* Sc:ZrO₂ in the antipolar Pbca phase, 6.25 cation% Sc, with compensating V_O on 1.56% of O sites, clamped to the polar phase's (111) plane at +2% biaxial strain, in its own lowest orientation, one quasi-random Zr30Sc2O63 cell: r²SCAN+rVV10 effective coordination number of Sc 6.3, mean bond length of Sc 2.160 Å, effective coordination number of Zr 6.7, mean bond length of Zr 2.159 Å, effective coordination number of O 3.4, mean bond length of O 2.158 Å
* Sc-substituted polar orthorhombic HfO₂ with Sc on 6.25% of cation sites and 1.56% of the O sites vacant to compensate it, (111) film at 0% biaxial strain, one quasi-random Hf30Sc2O63 cell: r²SCAN+rVV10 effective coordination number of Sc 6.2, mean bond length of Sc 2.136 Å, effective coordination number of Hf 6.7, mean bond length of Hf 2.128 Å, effective coordination number of O 3.4, mean bond length of O 2.128 Å
* rutile TiO₂ with 4 Ti replaced by Sc and 4 by Sb in a supercell of 8 formula units, lowest arrangement found, stress-free, space group Cmmm: r²SCAN+rVV10 (remark: not checked against measurements) effective coordination number of Sc 5.9, largest displacement of Sc from its ideal site 0.00 Å, largest displacement of O from its ideal site 0.06 Å
* antipolar orthorhombic Hf₀.₅Zr₀.₅O₂ (Pbca) with 6.25 cat.% La, 6.25 cat.% Sc and charge-compensating oxygen vacancies (3.12% of O sites), stress-free, one quasi-random Hf14Zr14La2Sc2O62 cell: r²SCAN+rVV10 effective coordination number of Sc 6.8, mean bond length of Sc 2.163 Å, effective coordination number of O 3.3, mean bond length of O 2.139 Å
* monoclinic (P21/c) HfO2 with Sc on 6.25% of the cation sites and W on 3.12% of the cation sites, stress-free, one quasi-random Hf29Sc2WO64 cell: r²SCAN+rVV10 effective coordination number of Sc 6.4, mean bond length of Sc 2.142 Å, effective coordination number of Hf 6.7, mean bond length of Hf 2.124 Å, effective coordination number of W 6.3, mean bond length of W 1.968 Å
* P21/c-phase Hf₀.₅Zr₀.₅O₂ with 3.12% of cation sites Y, 3.12% of cation sites Sc and 1.56% of O sites vacant to compensate charge, stress-free, one quasi-random Hf15Zr15YScO63 cell: r²SCAN+rVV10 effective coordination number of Sc 5.9, mean bond length of Sc 2.111 Å, effective coordination number of O 3.4, mean bond length of O 2.135 Å
* antipolar orthorhombic ZrO₂ (space group Pbca) with substitutional scandium at 6.25% of cation sites, charge-compensating vacancies at 1.56% of O sites and uncompensated vacancies at another 1.56% of O sites, stress-free, one quasi-random Zr30Sc2O62 cell: r²SCAN+rVV10 effective coordination number of Sc 6.3, mean bond length of Sc 2.142 Å, effective coordination number of Zr 6.6, mean bond length of Zr 2.144 Å, effective coordination number of O 3.4, mean bond length of O 2.143 Å
* P21/c-phase Hf₀.₅Zr₀.₅O₂ with 3.12% of cation sites Al, 3.12% of cation sites Sc and 1.56% of O sites vacant to compensate charge, stress-free, one quasi-random Hf15Zr15AlScO63 cell: r²SCAN+rVV10 effective coordination number of Sc 6.5, mean bond length of Sc 2.152 Å, effective coordination number of O 3.4, mean bond length of O 2.123 Å